First-principles data

We ran r2SCAN+rVV10 on 1L-WSSe (S side down) on a Ti3C2Cl2 electrode and found that its unrelaxed work of separation is 0.290 J/m², its spacing is 3.26 Å, its work function of the contact is 4.54 eV and its change of vacuum level on adding the sheet is -0.586 eV.
When YMoN3 [C2/c] is calculated with r2SCAN, the bulk modulus is 60 GPa.
When Ta2Ni(101) covered by Cr(110) is calculated with r2SCAN+rVV10, the work of separation is 4.95 J/m², the shortest distance across is 2.51 Å and the contact potential is 0.545 eV.
We ran r2SCAN+rVV10 on Pnma SrRuO3(100) on F-43m SiGe(110) (remark: this method failed a lab check: work of separation) and found that its work of separation is 2.62 J/m².
We ran r2SCAN on CrB-type ScSi [Cmcm] and found that its volume is 18 Å³/atom.
When Fm-3m Al(111) on Cmc21 Cs2S3(010), fit 4 is calculated with r2SCAN+rVV10, the shortest distance across is 2.38 Å and the interface dipole is 2.01 eV.
We ran r2SCAN+rVV10 with HSE06 band edges on the hexagonal MoTe2(0001)/MgO2H2(0001) interface and found that its valence offset (film less substrate) is 0.532 eV and its conduction offset (film less substrate) is -4.80 eV.
We ran r2SCAN+rVV10 on BaZnOS(011) covered by FeCo(110) (remark: this method failed a lab check: work of separation) and found that its work of separation is 1.41 J/m².
We ran r2SCAN on amorphous SiO2/HfO2 with an oxide layer of 75% Dy and 25% Ta (remark: a learned potential made the glass) and found that its threshold shift is -0.302 V, its added thickness is 2.72 Å and its energy per cation from its crystalline oxide is -0.086 eV.
When Ca2Ge(100) covered by MgS(100), fit 2 is calculated with r2SCAN+rVV10, the work of separation is 0.476 J/m², the shortest distance across is 2.75 Å and the interface dipole is 0.0229 eV.
We ran r2SCAN+rVV10 on a Ni(001) coating on TaN-terminated TaN(11−21) (ε-TaN structure) and found that its work of separation is 3.57 J/m², its work of adhesion (at most twice the metal's surface energy) is 3.57 J/m², its contact angle is 77.1 degrees and its spacing is 1.82 Å.
We ran r2SCAN+rVV10 on WC(10-10) covered by Co2MnGa(100) and found that its work of separation is 6.01 J/m², its shortest distance across is 1.97 Å and its contact potential is -1.09 eV.
We ran r2SCAN+rVV10 with HSE06 band edges on the Au(110)/Gd2Sn2O7(110) contact (remark: this method failed a lab check: a barrier's change between two metals on one substrate; 4f levels left out) and found that its electron barrier is 1.87 eV and its hole barrier is 2.69 eV.
We ran r2SCAN on LuV in contact with amorphous ZrO2 (remark: a learned potential made the glass; this method failed a lab check: effective work function on HfO₂) and found that its effective work function is 3.59 eV.
When Cmcm ZrGe2(001) on I-42d AgAlTe2(101) is calculated with r2SCAN+rVV10, the shortest distance across is 2.51 Å and the interface dipole is -0.0613 eV.
When CuInS2(110) covered by SrF2(110) is calculated with r2SCAN+rVV10, the work of separation is 0.719 J/m², the shortest distance across is 2.14 Å and the interface dipole is -2.14 eV.